DFT results

[DFT-r2SCAN] Sc-Cu-Al compound Sc2CuAl [P4/mmm]: a-axis length = 3.237 Å, lattice constant c = 6.951 Å, D_calc = 4.113 g/cm^3, average nearest-neighbor distance ⟨dNN⟩ = 2.837 Å
[SevenNet-0 (machine-learned potential)] PdKS6Br [P312]: ΔEf = 0.18 eV atom⁻¹